Calculated properties

We ran transition-state theory on rev-vdW-DF2//r2SCAN+rVV10 on the reaction F* + MoCl5 → Cl* + MoFCl4 on fluorine-functionalized amorphous SiO<sub>2</sub> at a coverage of 4.1 F/nm² (10 Pa gas pressure, 1.45 nm² cell) (remark: this method missed its lab check on sticking probabilities; one patch of a glass that a learned potential made; the slab has a lower form) and found that its log10 of the site-normalized net reaction rate in s⁻¹ at 150 °C, with competing channels neglected is -8.8, its log10 of the site-normalized net reaction rate in s⁻¹ at 250 °C, with competing channels neglected is -7.4, its log10 of the site-normalized net reaction rate in s⁻¹ at 350 °C, with competing channels neglected is -6.4 and its log10 of the site-normalized net reaction rate in s⁻¹ at 450 °C, with competing channels neglected is -5.7.